Calculated properties

With r²SCAN+rVV10 with HSE06 band edges, we obtain for C2/m CuAl(11-2) on I4/mmm CaO2(001) (remark: this method failed a lab check: a barrier's change between two metals on one substrate) an electron barrier of 2.24 eV and a hole barrier of 2.87 eV.

With r²SCAN+rVV10 with HSE06 band edges, we obtain for the cubic LaP(100)/cubic SrTiO3(100) heterojunction a valence offset (film less substrate) of 2.96 eV and a conduction offset (film less substrate) of -0.297 eV.

With a dielectric-dependent hybrid + spin-orbit coupling, we obtain for the β-(AlxGa1−x)2O3 (x = 0.375)–β-AlxIn1−xGaO3 (x = 0.5) heterointerface grown on β-Ga2O3(010) an electron barrier from the first layer into the second of -0.878 eV, a calculated first layer's gap of 5.78 eV and a calculated second layer's gap of 4.69 eV.

Calculations on tetragonal FeF2(001) on a tetragonal HgCdTe2(001) [zincblende (100)] substrate with r²SCAN+rVV10 yield a work of separation of 0.591 J/m², a shortest distance across of 2.76 Å and an interface dipole of -0.361 eV.

Calculations on orthorhombic MgB4(100) on a rhombohedral MoS2(0001) substrate with r²SCAN+rVV10 yield a work of separation of 0.561 J/m², a shortest distance across of 2.61 Å and an interface dipole of -0.864 eV.

With r²SCAN+rVV10, we obtain for monoclinic In6S7(100) on a cubic Ge(110) substrate a work of separation of 1.35 J/m², a shortest distance across of 2.24 Å and an interface dipole of 0.131 eV.

With r²SCAN+rVV10, we obtain for tetragonal TeO2(101) on a hexagonal MoSe2(0001) substrate a work of separation of 0.272 J/m², a shortest distance across of 3.28 Å and an interface dipole of -0.000690 eV.

Calculations on WC on top of AlGaAs2(001) with r²SCAN with HSE06 band edges (remark: this method failed a lab check: a barrier's change between two contacts on one III–V crystal; this method failed a lab check: a barrier's change between two nitrides or other such compounds on Si or Ge) yield an electron barrier of 0.886 eV and a hole barrier of 0.853 eV.

With r²SCAN+rVV10, we obtain for tetragonal Ca2ZnN2(001) on a tetragonal Cu2HgSiTe4(110) substrate a work of separation of 0.808 J/m², a shortest distance across of 1.81 Å and an interface dipole of -2.68 eV.

Calculations on the orthorhombic SiS2(010)/orthorhombic Sb2Se3(100) heterojunction with r²SCAN+rVV10 with HSE06 band edges yield a valence offset (film less substrate) of -1.50 eV and a conduction offset (film less substrate) of 1.03 eV.

Calculations on I4/mcm TiSb2(101) on Fm-3m Ca(111) with r²SCAN+rVV10 yield a work of separation of 1.97 J/m², a shortest distance across of 2.97 Å and a contact potential of 1.12 eV.

Calculations on fcc Au(111) on a cubic BaF2(110) substrate, coincidence cell 3 with r²SCAN+rVV10 yield a shortest distance across of 2.86 Å and an interface dipole of 1.27 eV.

With r²SCAN+rVV10, we obtain for η′-Cu6Sn5(100) on a cubic SrZrO3(110) substrate (remark: this method failed a lab check: work of separation) a work of separation of 0.901 J/m².

With r²SCAN+rVV10, we obtain for bilayer NbSe2 (group 160) (remark: this method failed a lab check: work of separation) a work of separation of 0.363 J/m².

Calculations on rhombohedral KLuS2(0001) on a hexagonal MoSe2(0001) substrate with r²SCAN+rVV10 yield a work of separation of 0.307 J/m², a shortest distance across of 3.28 Å and an interface dipole of -2.80 eV.

Calculations on 1T'-MoTe2(001) on a hexagonal AlB2(10-12) substrate with r²SCAN+rVV10 yield a work of separation of 0.683 J/m², a shortest distance across of 2.36 Å and a contact potential of -0.191 eV.

With r²SCAN+rVV10 with HSE06 band edges, we obtain for MoxW1−xS2 (x = 0.25)/HfSSe bilayer (remark: this method failed a lab check: barrier for holes) a hole barrier from the lower sheet into the upper of -0.222 eV.

With r²SCAN+rVV10 with HSE06 band edges, we obtain for a rhombohedral Zr3O(0001) contact on orthorhombic InGaN2(010) [wurtzite (10-10)] (remark: this method failed a lab check: a barrier's change between two metals on one substrate) an electron barrier of 0.0967 eV and a hole barrier of 1.50 eV.

With r²SCAN+rVV10, we obtain for fcc Cu(100) on a ferroelectric orthorhombic HfO2(100) substrate (remark: this method failed a lab check: work of separation) a work of separation of 1.14 J/m².

Calculations on fcc Al(110) on an orthorhombic MoO3(100) substrate with r²SCAN+rVV10 yield a shortest distance across of 1.72 Å and an interface dipole of -2.49 eV.

Calculations on P4/nmm SnO(001) on I41/a CaWO4(001) with r²SCAN+rVV10 yield a work of separation of 0.474 J/m², a shortest distance across of 3.13 Å and an interface dipole of -0.254 eV.

Calculations on tetragonal TiAl3(001) on a cubic ZnSe(110) substrate with r²SCAN+rVV10 yield a shortest distance across of 2.64 Å and an interface dipole of -0.110 eV.

With r²SCAN+rVV10 with HSE06 band edges, we obtain for Fdd2 Au2O3(110) on P63/m Si3N4(10-10) a valence offset (film less substrate) of -0.101 eV and a conduction offset (film less substrate) of -3.39 eV.

Calculations on P42/mnm MgSb2O6(001) on I4/mmm CsAuCl3(001) with r²SCAN+rVV10 yield a work of separation of 0.247 J/m², a shortest distance across of 2.70 Å and an interface dipole of 0.669 eV.